DFT results

With PBE+D3(BJ), we obtain for Hf$_2$ZrTiS$_8$ [P2/m, No. 10] (ε$_{biax}$ = -1% in the (001) plane) a hole mass (harmonic mean over directions) of 0.550 m_e, an energy relative to the unstrained cell of 2.434 meV/atom and a mean in-plane stress, positive in tension of -1.765 GPa.
Calculations on Al5P2As3 [R3m] with PBE+D3 yield a hole mass (harmonic mean over directions) of 0.286 m_e, a shear modulus (Hill average) of 43.00 GPa, a Young's modulus (Hill average) of 108.5 GPa, an elastic constant C11 of 141.2 GPa and an elastic constant C12 of 47.22 GPa.
With PBEsol, we obtain for Ta$_3$VO$_{10}$ [Pm, No. 6] (ε$_{biax}$ = +1.6% in the (001) plane) a hole mass (harmonic mean over directions) of 2.259 m_e.
Calculations on LaYH$_2$O$_4$ [Pm, No. 6] with PBEsol yield a hole mass (harmonic mean over directions) of 2.205 m_e.